Computed values

* F-43m GaAs(110) on I-42d ZnSnAs2(110): r2SCAN+rVV10 with HSE06 band edges (remark: not checked against measurements) VBO (GaAs − ZnSnAs₂) -0.10 eV, CBO (GaAs − ZnSnAs₂) 0.56 eV
* Pd(001) on Ta2O5(110) (B-type pentoxide structure): r2SCAN+rVV10 interfacial distance 1.96 Å
* interface of GaAs with Al₀.₁₈₇₅Ga₀.₈₁₂₅As, strained to Al₀.₁₈₇₅Ga₀.₈₁₂₅As (110): HSE06 + SOC CBO (Al₀.₁₈₇₅Ga₀.₈₁₂₅As − GaAs) 0.124 eV, VBO (GaAs − Al₀.₁₈₇₅Ga₀.₈₁₂₅As) 0.109 eV, calculated bandgap of GaAs 1.297 eV, calculated bandgap of Al₀.₁₈₇₅Ga₀.₈₁₂₅As 1.530 eV
* interface of Hg₀.₃₁₂₅Zn₀.₅₆₂₅Cd₀.₁₂₅S with Al₀.₂₅Ga₀.₇₅As₀.₄₃₇₅P₀.₅Sb₀.₀₆₂₅, strained to Ge (110): HSE06 + SOC (remark: this method failed a lab check: barrier for electrons) CBO (Al₀.₂₅Ga₀.₇₅As₀.₄₃₇₅P₀.₅Sb₀.₀₆₂₅ − Hg₀.₃₁₂₅Zn₀.₅₆₂₅Cd₀.₁₂₅S) 0.936 eV
* PtTeSe on WTeSe: HSE06 with r2SCAN's spin-orbit shift calculated bandgap of WTeSe 1.493 eV, calculated bandgap of PtTeSe 1.131 eV
* film of Ta(110) on polar orthorhombic hafnia-type HfO₂(110): r2SCAN+rVV10 interfacial distance 1.65 Å
* chalcopyrite CuAlTe₂(103) on tetragonal AgInS₂(103): r2SCAN+rVV10 with HSE06 band edges (remark: not checked against measurements) VBO (CuAlTe₂ − AgInS₂) 0.85 eV, CBO (CuAlTe₂ − AgInS₂) 1.51 eV
* delafossite PtCoO₂(0001)/face-centered cubic Al(111) stack: r2SCAN+rVV10 interfacial work of separation 7.04 J/m2, shortest film–substrate distance 2.50 Å, contact potential difference Φ(PtCoO₂) − Φ(Al) 1.18 eV
* C in place of Si at the interface of TiN(001) on Si(001), 1.35×10¹⁴ per cm²: r2SCAN (remark: an idealized interface; this method failed its lab check) substitutional impurity energy in the bulk of the silicon, referenced to the principal interfacial site 0.90 eV, energy change on moving the dopant from the main interface site to the Si lattice site in the seventh atomic layer on the Si side 0.86 eV, E(Si site, 3rd atomic layer of Si) − E(main interface site) 0.42 eV, energy for Si-site substitution in the second atomic layer of Si with respect to the main interfacial site 0.22 eV, total energy with the impurity replacing Si in the first atomic layer of Si minus that with it at the main interface site 0.00 eV
* β-Ta₂N(101̄0)/chalcopyrite CuBS₂(101) stack: r2SCAN+rVV10 shortest film–substrate distance 2.06 Å, interface dipole Δ -0.06 eV
* tetragonal Hf₃Ge₂(100)/HfO₂(010) [Pbca] stack: r2SCAN+rVV10 (remark: this method failed a lab check: work of separation) interfacial work of separation 2.69 J/m2
* LuSi/Si(110): r2SCAN interface energy per unit area 0.90 J/m2